Computed values

Task: estimate the PBEsol result for B2 TaW.
Answer: bulk modulus B_0 263 GPa

Task: estimate the r2SCAN result for cubic TaRe in Pm-3m.
Answer: bulk modulus B_0 299 GPa

Task: estimate the r2SCAN result for cubic HfRe in Pm-3m.
Answer: bulk modulus B_0 218 GPa